DFT results

HfZrTiRuN4 [P2/m], biaxial ε∥ = +3%, (001) plane by PET-OMAD-S (machine-learned potential) → energy relative to the unstrained cell 21.65 meV/atom, mean in-plane stress, positive in tension 9.879 GPa
Cs3Ag2I [P4/mmm], +1.5% uniaxial strain along [100] by MACE-MPA-0 (machine-learned potential) → energy relative to the unstrained cell 0.537 meV/atom, uniaxial stress, positive in tension 0.240 GPa